Simulation summary

Calculations on a tantalum–tin defect pair (Ta<sub>Hf</sub>–Sn<sub>Hf</sub>) in monoclinic hafnium oxide (charge 0, spin 1/2, about C1 symmetry, nucleus: O with 2 Hf at 2.02 to 2.10 Å and 1 Sn at 2.08 Å, 2.08 Å from the atom with the most spin) with PBEsol on HSE06 geometries (remark: this charge is never the stable one) yield an isotropic part of the ¹⁷O hyperfine tensor of -56.9 MHz, an A<sub>dip</sub>(¹⁷O) (A∥ = A<sub>iso</sub> + 2A_dip) of -8.62 MHz, a ¹⁷O C<sub>Q</sub> of -2.95 MHz and a local spin population from Voronoi analysis of 0.060 electrons. Calculations on silver incorporated on the germanium sublattice (Ag<sub>Ge</sub>) in argutite (germanium dioxide) (charge -1, spin 1, about D2h symmetry, nucleus: O with 3 Ge at 1.86 to 1.90 Å, 4.38 Å from the atom with the most spin, mean of 2 alike) with hybrid DFT (HSE06) yield an isotropic part of the ¹⁷O hyperfine tensor of -6.83 MHz, an A<sub>dip</sub>(¹⁷O) (A∥ = A<sub>iso</sub> + 2A_dip) of -1.38 MHz, a ¹⁷O C<sub>Q</sub> of 7.75 MHz, an electric field gradient asymmetry parameter of 0.09, a local spin population from Voronoi analysis of 0.015 electrons and a PAW-sphere s spin population of the atom of 0.002 electrons. Calculations on an yttrium–aluminum defect pair (Y<sub>Hf</sub>–Al<sub>Zr</sub>) in HZO [Pc, No. 7] (polar orthorhombic phase, Hf and Zr in alternate (001) planes, charge -1, spin 1/2, about C1 symmetry, nucleus: O with 1 Al at 1.92 Å, 1 Zr at 2.40 Å and 1 Y at 2.43 Å, with the most spin) with DD-PBE0 on HSE06 geometries (remark: this charge is never the stable one) yield an isotropic part of the ¹⁷O hyperfine tensor of -45.0 MHz, an A<sub>dip</sub>(¹⁷O) (A∥ = A<sub>iso</sub> + 2A_dip) of -121 MHz, a ¹⁷O C<sub>Q</sub> of -13.2 MHz and a local spin population from Voronoi analysis of 0.797 electrons. Calculations on Al on Si's site next to interstitial Na in α-quartz SiO2 [P3221] (charge +1, spin 1/2, about C1 symmetry, nucleus: O with 1 Si at 1.61 Å and 1 Al at 1.72 Å, 2.52 Å from the atom with the most spin) with hybrid DFT (HSE06) (remark: HSE06, which gave the structure, may spread the hole too far) yield an isotropic part of the ¹⁷O hyperfine tensor of -20.6 MHz, an A<sub>dip</sub>(¹⁷O) (A∥ = A<sub>iso</sub> + 2A_dip) of -43.0 MHz, a ¹⁷O C<sub>Q</sub> of 4.89 MHz, an electric field gradient asymmetry parameter of 0.39, a local spin population from Voronoi analysis of 0.258 electrons and a PAW-sphere s spin population of the atom of 0.005 electrons. Calculations on an yttrium–germanium defect pair (Y<sub>Zr</sub>–Ge<sub>Zr</sub>) in monoclinic zirconia (charge 0, spin 1/2, about C1 symmetry, nucleus: O with 1 Ge at 1.87 Å, 1 Zr at 2.19 Å and 1 Y at 2.59 Å, 2.2 Å from the atom with the most spin) with PBEsol on HSE06 geometries (remark: a lower, rearranged state exists) yield an isotropic part of the ¹⁷O hyperfine tensor of -33.6 MHz, an A<sub>dip</sub>(¹⁷O) (A∥ = A<sub>iso</sub> + 2A_dip) of -62.3 MHz, a ¹⁷O C<sub>Q</sub> of 7.34 MHz and a local spin population from Voronoi analysis of 0.407 electrons. With hybrid DFT (HSE06), we obtain for cobalt incorporated on the titanium sublattice (Co<sub>Ti</sub>) in tetragonal strontium titanate [I4/mcm, No. 140] (charge -1, spin 2, about C1 symmetry, nucleus: O with 1 Ti at 1.87 Å, 1 Co at 2.01 Å and 4 Sr at 2.68 to 2.80 Å, 2.01 Å from the atom with the most spin, mean of 4 alike) (remark: the ground state is unsure; some of the distortion may be the host's own) an isotropic part of the ¹⁷O hyperfine tensor of -15.6 MHz, an A<sub>dip</sub>(¹⁷O) (A∥ = A<sub>iso</sub> + 2A_dip) of -3.19 MHz, a ¹⁷O C<sub>Q</sub> of -1.78 MHz, an electric field gradient asymmetry parameter of 0.22, a local spin population from Voronoi analysis of 0.080 electrons and a PAW-sphere s spin population of the atom of 0.008 electrons. Calculations on zirconium incorporated on the magnesium sublattice (Zr<sub>Mg</sub>) in magnesium oxide (charge 0, spin 1, about D4h symmetry, nucleus: O with 6 Mg at 2.09 to 2.11 Å, 4.71 Å from the atom with the most spin, mean of 8 alike) with DD-PBE0 on HSE06 geometries yield an isotropic part of the ¹⁷O hyperfine tensor of -0.56 MHz, an A<sub>dip</sub>(¹⁷O) (A∥ = A<sub>iso</sub> + 2A_dip) of -0.14 MHz, a ¹⁷O C<sub>Q</sub> of 0.20 MHz and a local spin population from Voronoi analysis of 0.001 electrons. Calculations on mercury incorporated on the aluminum sublattice (Hg<sub>Al</sub>) in α-alumina [R-3c, No. 167] (charge 0, spin 1/2, about C1 symmetry, nucleus: O with 3 Al at 1.82 to 1.94 Å and 1 Hg at 2.08 Å, 3.0 Å from the atom with the most spin) with PBEsol on HSE06 geometries yield an isotropic part of the ¹⁷O hyperfine tensor of -6.35 MHz, an A<sub>dip</sub>(¹⁷O) (A∥ = A<sub>iso</sub> + 2A_dip) of -13.0 MHz and a local spin population from Voronoi analysis of 0.075 electrons. Calculations on iridium incorporated on the titanium sublattice (Ir<sub>Ti</sub>) in rutile titanium dioxide (charge 0, spin 1/2, about C2h symmetry, nucleus: O with 1 Ir at 1.96 Å and 2 Ti at 1.97 to 1.98 Å, 1.96 Å from the atom with the most spin, mean of 2 alike) with PBEsol on HSE06 geometries yield an isotropic part of the ¹⁷O hyperfine tensor of -0.91 MHz, an A<sub>dip</sub>(¹⁷O) (A∥ = A<sub>iso</sub> + 2A_dip) of -12.0 MHz, a ¹⁷O C<sub>Q</sub> of -4.07 MHz and a local spin population from Voronoi analysis of 0.082 electrons. Calculations on calcium incorporated on the tin sublattice (Ca<sub>Sn</sub>) in rutile tin dioxide (charge +1, spin 3/2, about Cs symmetry, nucleus: O with 3 Sn at 2.04 to 2.12 Å, 2.8 Å from the atom with the most spin, mean of 2 alike) with DD-PBE0 on HSE06 geometries (remark: the ground state is unsure) yield an isotropic part of the ¹⁷O hyperfine tensor of -1.57 MHz, an A<sub>dip</sub>(¹⁷O) (A∥ = A<sub>iso</sub> + 2A_dip) of 1.64 MHz, a ¹⁷O C<sub>Q</sub> of 6.32 MHz and a local spin population from Voronoi analysis of 0.050 electrons. With PBEsol on HSE06 geometries, we obtain for antimony incorporated on the gallium sublattice (Sb<sub>Ga</sub>) in monoclinic gallium oxide (charge +1, spin 1/2, on the Ga site with 6 O at a mean 2.00 Å, about Cs symmetry, nucleus: O with 2 Ga at 1.86 to 1.99 Å and 1 Sb at 2.05 Å, 2.05 Å from the atom with the most spin, mean of 2 alike) (remark: this charge is never the stable one) an isotropic part of the ¹⁷O hyperfine tensor of -91.8 MHz, an A<sub>dip</sub>(¹⁷O) (A∥ = A<sub>iso</sub> + 2A_dip) of -13.4 MHz, a ¹⁷O C<sub>Q</sub> of 5.57 MHz and a local spin population from Voronoi analysis of 0.090 electrons. Calculations on a fluorine–molybdenum defect pair (F<sub>i</sub>–Mo<sub>In</sub>) in bixbyite indium oxide [Ia-3, No. 206] (charge 0, spin 1, on the In site with 6 O at a mean 2.19 Å, about C1 symmetry, nucleus: O with 1 Mo at 1.96 Å and 2 In at 2.10 to 2.17 Å, 1.96 Å from the atom with the most spin) with DD-PBE0 on HSE06 geometries yield an isotropic part of the ¹⁷O hyperfine tensor of -0.78 MHz, an A<sub>dip</sub>(¹⁷O) (A∥ = A<sub>iso</sub> + 2A_dip) of -2.80 MHz, a ¹⁷O C<sub>Q</sub> of 3.89 MHz and a local spin population from Voronoi analysis of 0.042 electrons. Calculations on a fluorine–calcium defect pair (F<sub>O</sub>–Ca<sub>Y</sub>) in C-type yttrium oxide (charge +1, spin 1/2, on the Y site with 6 O at a mean 2.28 Å, about C1 symmetry, nucleus: O with 4 Y at 2.26 to 2.34 Å, 2.86 Å from the atom with the most spin) with r2SCAN on HSE06 geometries (remark: in a test radical the isotropic part was over 25% off the all-electron value) yield an isotropic part of the ¹⁷O hyperfine tensor of -10.3 MHz and an A<sub>dip</sub>(¹⁷O) (A∥ = A<sub>iso</sub> + 2A_dip) of -12.5 MHz. With hybrid DFT (HSE06), we obtain for phosphorus incorporated on the silicon sublattice (P<sub>Si</sub>) in zircon-type ZrSiO<sub>4</sub> (charge 0, spin 1/2, about Cs symmetry, nucleus: O with 1 Si at 1.61 Å and 2 Zr at 2.19 Å, 2.19 Å from the atom with the most spin) (remark: this charge is never the stable one) an isotropic part of the ¹⁷O hyperfine tensor of 6.58 MHz, an A<sub>dip</sub>(¹⁷O) (A∥ = A<sub>iso</sub> + 2A_dip) of -1.79 MHz, a local spin population from Voronoi analysis of 0.040 electrons, a PAW-sphere s spin population of the atom of -0.001 electrons and a spin-up minus spin-down p occupation in the atom's PAW sphere of 0.001 electrons. With DD-PBE0 on HSE06 geometries, we obtain for an oxygen–oxygen defect pair (O<sub>i</sub>–O<sub>i</sub>) in hexagonal lanthanum oxide [P-3m1, No. 164] (charge -1, spin 1/2, about C1 symmetry, nucleus: O with 4 La at 2.34 to 2.41 Å and 2 O at 2.41 to 2.56 Å, 2.41 Å from the atom with the most spin) (remark: this charge is never the stable one) an isotropic part of the ¹⁷O hyperfine tensor of -24.7 MHz, an A<sub>dip</sub>(¹⁷O) (A∥ = A<sub>iso</sub> + 2A_dip) of -22.6 MHz, a ¹⁷O C<sub>Q</sub> of -1.27 MHz and a local spin population from Voronoi analysis of 0.131 electrons. With PBEsol on HSE06 geometries, we obtain for vanadium incorporated on the hafnium sublattice in zircon-type hafnium silicate (charge -1, spin 1, about Cs symmetry, nucleus: O with 1 Si at 1.62 Å, 1 V at 2.10 Å and 1 Hf at 2.22 Å, 2.1 Å from the atom with the most spin, mean of 2 alike) an isotropic part of the ¹⁷O hyperfine tensor of 4.77 MHz, an A<sub>dip</sub>(¹⁷O) (A∥ = A<sub>iso</sub> + 2A_dip) of -1.11 MHz and a local spin population from Voronoi analysis of 0.012 electrons. With hybrid DFT (HSE06), we obtain for a sulfur–sodium defect pair (S<sub>O</sub>–Na<sub>Zn</sub>) in zinc oxide (charge 0, spin 1/2, about C3v symmetry, nucleus: O with 4 Zn at 1.96 to 1.98 Å, 3.21 Å from the atom with the most spin, mean of 3 alike) (remark: this charge is never the stable one) an isotropic part of the ¹⁷O hyperfine tensor of -8.62 MHz, an A<sub>dip</sub>(¹⁷O) (A∥ = A<sub>iso</sub> + 2A_dip) of -8.57 MHz, a local spin population from Voronoi analysis of 0.049 electrons, a PAW-sphere s spin population of the atom of 0.001 electrons and a spin-up minus spin-down p occupation in the atom's PAW sphere of 0.045 electrons.